Computed values

Pd5InSb in P4/mmm by PET-OMat-S (machine-learned potential) -> bulk modulus 132 GPa
ordered Sc0.5In0.5N in P4/nmm by GGA-PBEsol -> volume 11.8 Å³ per atom